DFT results

HfF₄ (100) surface, reaction Hf(dmae)* + F* + Hdmae(g) → Hf(dmae)2* + HF(g) (dmae = 2-dimethylaminoethoxide) at a top Hf atom (originally bonded to 6 F), 1.52 nm² cell
functional: r2SCAN+rVV10
remark: not checked against measurements; a state may be metastable
ΔE of ligand uptake: 0.13 eV

amorphous GaF₃, reaction Ga(HCOO)2* + F* + HCOOH(g) → Ga(HCOO)3* + HF(g) at a top Ga atom (originally bonded to 5 F), 1.39 nm² cell
functional: RPBE//r2SCAN+rVV10
remark: not checked against measurements; one site of one small amorphous model
ΔE of ligand uptake: 0.58 eV

fluorinated monoclinic ZrO2(-111), with 18.0 F per nm², reaction Zr(acnac)2* + F* + Hacnac(g) → Zr(acnac)3* + HF(g) (acnac = 4-iminopent-2-en-2-olate) at a top Zr atom (originally bonded to 6 F; already out on the surface, 6.4 Å from its lattice site), in a rebuilt form of the surface, 1.33 nm² cell
functional: ωB97M-V//r2SCAN+rVV10
remark: not checked against measurements; crowded by its periodic images; includes a rearrangement of the surface; the last uptake includes an O atom's return to its site; the surface has many rebuilt forms, and lower ones may exist; the surface is metastable, as it has a lower form
ΔE of ligand uptake: 0.41 eV

MnCl₂ (101̄4) surface, reaction Mn* + NMe3(g) → Mn(NMe3)* at a top Mn atom (originally bonded to 5 Cl), 1.58 nm² cell
functional: ωB97M-V//r2SCAN+rVV10
remark: not checked against measurements
ΔE of ligand uptake: -1.23 eV